Computed values

LAK on r2SCAN geometries predicts that a Zn atom (neighbours O at 1.91, 1.95, 2.03 and 2.03 Å; H at 1.78 Å; nearest metal In at 2.91 Å; 1.78 Å from the defect) at an O vacancy holding two H (charge +1; as two H on metals; the missing O was bonded to 3 In and 1 Zn; nearest metals In at 2.0 Å, Zn at 2.1 Å, In at 2.3 Å, In at 2.5 Å and Zn at 3.6 Å) in amorphous In-Ga-Zn-O (In:Ga:Zn = 2:1:2) (remark: a learned potential made the glass; the structure isn't a minimum in HSE06; this form is never the stable one in HSE06) has a net s spin on the atom (in its PAW sphere) of -0.013 electrons, a net p spin on the atom (in its PAW sphere) of -0.009 electrons and a net d spin on the atom (in its PAW sphere) of 0.090 electrons.
DFT-r2SCAN gives vacancy-assisted aluminum migration in TiSi2 [Fddd, orthorhombic] (substitutional on the Si site, paired with V_Si, lattice parameters a < b < c) (remark: not checked against measurements; activation energies built on it missed their lab check) a migration barrier (in all three dimensions) of 0.75 eV and a top of the highest hop in which the guest moves (above the lowest guest-vacancy pair) of 0.56 eV.
ωB97M-V//ωB97X-D3(BJ) predicts that the gas-phase dissociative electron attachment e⁻ + Mg(tBu)Cl → Mg(tBu) + Cl⁻ (remark: not checked against measurements) has a thermochemical threshold energy at 0 K of 1.25 eV.
HSE06 on r2SCAN geometries predicts that an O atom (bonded to 2 In, 1 Ga and 1 Zn at 1.95 to 2.21 Å) in amorphous In-Ga-Zn-O (In:Ga:Zn = 5:1:6) (no defects, quench #4) (remark: such values missed their lab check; a learned potential made the glass) has a quadrupole coupling C_Q of ¹⁷O of 1.01 MHz.
PBE0-D3(BJ)//ωB97X-D3(BJ) gives the process TiI3(g) + e⁻ → TiI2(g) + I⁺(g) + 2e⁻ (remark: not checked against measurements; includes a large, rough spin-orbit shift) a thermochemical threshold energy at 0 K of 13.27 eV.
DFT-r2SCAN predicts that an additional F atom in a-WN (in one cell, at the most stable site, with nearby atoms W 2.15, W 2.15, W 2.26, N 2.39, N 2.41, N 2.41 Å away, without zero-point energy) (remark: not checked against measurements; a learned potential made the glass) has a solution energy at the most stable site (per atom, from F2 gas) of -2.76 eV.
PBE0-D3(BJ)//ωB97X-D3(BJ) gives the gas-phase ion-pair formation e⁻ + HfCl3(OiPr) → HfCl3⁻ + OiPr⁺ (rearranged) + e⁻ (remark: not checked against measurements) a thermochemical threshold energy at 0 K of 9.76 eV.
DFT-r2SCAN predicts that the (N(O) + Ti(Hf)) complex in monoclinic HfO2 (charge +2, at a 3-fold site of O, C1 symmetry, atom: the defect's N, with 1 O, 1 Ti and 1 Hf as neighbours) has an on-site force constant (stiffest axis, with all other atoms held) of 29.6 eV/Å², an on-site force constant (middle axis, with all other atoms held) of 16.3 eV/Å² and an on-site force constant (softest axis, with all other atoms held) of 7.05 eV/Å².
DFT-r2SCAN predicts that one added water molecule (whole or as two hydroxyls) in amorphous In-Zn oxide (In:Zn = 1:5) (remark: a learned potential made the glass; not checked against measurements, and a related check on crystals missed) has a standard deviation over sites beside voids of the energy as two hydroxyls less that as the whole molecule of 0.11 eV.
transition-state theory on rev-vdW-DF2//r2SCAN+rVV10 predicts that the reaction Hf(NMe2)4 → C8H23HfN4* + H* (by C-H scission; Hf(NMe2)4 = tetrakis(dimethylamido)hafnium) at a full inhibitor layer of bis(dimethylamino)dimethylsilane (bound by SiMe2(NMe2)2 → SiC6H17N2* + ½ H2; 1.2 per nm²), less one molecule per cell, on clean Pt(111) (1.67 nm² supercell, gas pressure 10 Pa) (remark: not checked against measurements; assumes that the H is carried off; with estimated vibrations) has a log10 of the net rate per site in s⁻¹, ignoring competing reactions (150 °C) of 1.6, a log10 of the net rate per site in s⁻¹, ignoring competing reactions (250 °C) of 3.6 and a log10 of the net rate per site in s⁻¹, ignoring competing reactions (350 °C) of 4.0.
HSE06 (partly with r2SCAN force constants) + T-matrix and Boltzmann transport gives the C(O) defect in β-Ga2O3 (3-coordinated O site next to two Ga_tet, uncharged, C off-site in the optimized geometry, [defect] = 1x10^20 cm^-3) (remark: the same calculation in r2SCAN missed its lab check) a mean phonon-defect scattering rate (1.5 THz) of 1.1 ns⁻¹, a mean phonon-defect scattering rate (2 THz) of 6.3 ns⁻¹, a mean phonon-defect scattering rate (3 THz) of 16 ns⁻¹, a mean phonon-defect scattering rate (4 THz) of 69 ns⁻¹ and a mean phonon-defect scattering rate (6 THz) of 82 ns⁻¹.
transition-state theory on ωB97M-V//PBE0-D3(BJ) gives the gas-phase reaction AsH2(NEtMe) → AsH2(NHMe) + C2H4 (remark: not checked against measurements) a log10 of the high-pressure rate constant in s⁻¹ (200 °C) of -17.2, a log10 of the high-pressure rate constant in s⁻¹ (300 °C) of -11.8 and a log10 of the high-pressure rate constant in s⁻¹ (400 °C) of -8.0.